Calculated properties

## cubic perovskite TiCaO₃
HSE06 hybrid DFT results
calculated minimum direct band gap: 3.93 eV
density ρ: 3.98 g cm⁻³
energy relative to competing phases: 58 meV per atom
measured: TiCaO3 (orthorhombic perovskite, Pnma): smallest direct gap 3.5 eV (Gamma-Gamma, approximate); TiCaO3 (perovskite, Pnma): density 4.01 g/cm³ (from specific gravity)

## Zn12Ge5O20(CO4) in P1
r2SCANh results
calculated minimum direct band gap: 3.59 eV
calculated SOC-corrected band gap: 3.59 eV
density ρ: 4.80 g cm⁻³
energy relative to competing phases: 51 meV per atom

## AlSmCaO₄ in I4mm
HSE06 hybrid DFT results
remark: 4f levels left out
calculated minimum direct band gap: 5.43 eV
calculated SOC-corrected band gap: 4.89 eV

## WCdSr₂O₆ in P2₁/c
HSE06 hybrid DFT results
calculated minimum direct band gap: 4.76 eV
calculated SOC-corrected band gap: 4.56 eV